Calculated properties

* CoCl on the Co/Si-terminated CoSi(100) surface at an initial Si adatom coverage of 15.4 nm⁻², slab area 1.17 × 10⁻¹⁴ cm² per cell: rev-vdW-DF2 (remark: this method missed its lab check on clean surfaces) energy of formation from Co(s), HCl(g) and H2(g) -1.34 eV, E_ads − E_ads(clean surface), positive if weaker -0.51 eV
* a-HfO2 with OH coverage of 6.7 nm⁻², Si atom (in C3H7Cl2Si; bonded to C and 2 Cl, and to O of the surface) of reacted Si(nPr)Cl3 (split into C3H7Cl2Si (on O) and Cl (on Hf)), surface coverage 0.84 nm⁻²: r²SCAN ΔSCF on r²SCAN+rVV10 geometries (remark: its lab check passed, but had no case like this; one small patch, and a learned potential made the glass; other products may be lower) binding energy E_b of the silicon 2p3/2 level with respect to the vacuum level of the surface without adsorbates (calibrated to one measured line) 107.01 eV